DFT results

Compound	Space group	Functional	Remark	top zone-centre optical mode [cm^-1]
LaOI	P4/nmm, tetragonal	r²SCAN+D3(BJ)	without LO-TO splitting	462
NaAg$_3$SiSe$_4$	P-43m, cubic	r2SCAN	without LO-TO splitting	372